Simulation summary

Within HSE06 on r2SCAN geometries, an O atom (bonded to 3 In; 3.98 Å from the defect) at interstitial H (charge +1; as a hydroxyl; nearest metals Ga at 2.3 Å, Ga at 2.7 Å, In at 2.8 Å, Zn at 2.9 Å and In at 3.0 Å) in amorphous InGaZnO4 (cooled at 3 K/ps) (remark: such values missed their lab check; a learned potential made the glass; includes a lasting rearrangement of the glass) is found to have a nuclear quadrupole coupling constant C_Q of ¹⁷O of 4.92 MHz.